1. Ti$_{2}$NbAu (P4$_{2}$/mmc): LDA enthalpy of formation -0.3 eV atom⁻¹
2. VCrH$_{4}$ (P4/mmm): r2SCAN enthalpy of formation -0.2 eV atom⁻¹
3. Ra$_{2}$LaI$_{2}$Br$_{5}$ (P2$_{1}$/m): r2SCAN+rVV10 enthalpy of formation -2.3 eV atom⁻¹
4. Mg$_{2}$Ni$_{2}$H$_{3}$ (R$\bar{3}$m): r2SCAN enthalpy of formation -0.2 eV atom⁻¹